adsorbed CF₂C(O)CC(CF)O → adsorbed CC(O)CC(CF₂)O + adsorbed F on η2-CuAl(001) with Al/Cu termination, lattice axes labelled so that b < c < a / RPBE//rev-vdW-DF2 (remark: not checked against measurements) / reaction energy for separately adsorbed reactants and products: -2.35 eV